Calculated properties

We ran HSE06 on HfZrTi2Ta4Ge4 [Amm2] and found that its cell volume per atom is 17.7 A^3/atom.
When In5P3AsSb [Cm] ((001) plane strained biaxially by +2.25%, remaining dimensions unchanged) is calculated with PBEsol (remark: without LO-TO splitting), the top zone-centre optical mode is 301 cm⁻¹.
When LiZn2GaMg [I-4m2] is calculated with AM05, the calculated energy gap is 0.00 eV.
We ran MACE-MPA-0 (machine-learned potential) on MoP2 [C2/m] and found that its cell volume per atom is 14.8 A^3/atom.
When CuTi2Sb2P [Cm] is calculated with PBEsol, the cell volume per atom is 17.5 A^3/atom.
We ran r2SCAN on AgCuIn2S4 [I-42m] and found that its harmonic average of the effective mass of holes over crystal directions is 0.228 m₀.
When Al8Sb5As3 [R3] is calculated with LDA (remark: doubtful: it includes the strain energy of another functional's geometry), the ΔEf is -0.16 eV per atom.
When ScZn2In [P4/mmm] is calculated with LDA, the ΔEf is -0.34 eV per atom.
When Ti3CuN2 [P63/mmc] is calculated with HSE06, the electronic DOS in a window of about ±0.4 eV centered on the Fermi energy is 0.436 states/eV per atom.
When PdCu3 [I4/mmm] is calculated with WC, the calculated energy gap is 0.00 eV. When PdCu3 (Fm-3m) is measured, the band gap is 0 eV (a metal, no gap).
We ran r2SCAN on RbBaCO3F [P-6m2] (remark: without LO-TO splitting) and found that its top zone-centre optical mode is 1414 cm⁻¹.
We ran LDA on Ge4S2SeTe [Cm] and found that its cell volume per atom is 21.3 A^3/atom.